DFT results

When GdRhZn (Pnma) is calculated with r2SCAN+rVV10, the volume is 18.7 Å³/atom.
When rhombohedral YInSe₃ (No. 160) is calculated with HSE, the volume is 29.9 Å³/atom.
We ran r2SCAN+rVV10 on monoclinic Sc₆O₅ (No. 12) and found that its volume is 12.0 Å³/atom.
We ran r2SCAN+rVV10 on monoclinic Mg₂CdTe₃ (No. 9) and found that its volume is 33.8 Å³/atom.
When DyRhSi (Pnma) is calculated with r²SCAN, the volume is 17.8 Å³/atom.
We ran r²SCAN on monoclinic Mg₂HfO₄ (No. 12) and found that its volume is 12.8 Å³/atom.
We ran r²SCAN on triclinic Rb₂AgPS₄ (No. 2) and found that its volume is 27.7 Å³/atom.
We ran r²SCAN on monoclinic AlNbO₄ and found that its volume is 11.8 Å³/atom.
We ran r²SCAN on Ta3SiC (Cmcm) and found that its volume is 14.2 Å³/atom.
We ran r²SCAN on orthorhombic YFe₃Al₂ (No. 65) and found that its volume is 16.0 Å³/atom.
We ran r²SCAN on orthorhombic Ni₂TiSi (No. 62) and found that its volume is 12.4 Å³/atom.
We ran r2SCAN+rVV10 on AgSbS (Pnma) (no spin) and found that its volume is 26.6 Å³/atom.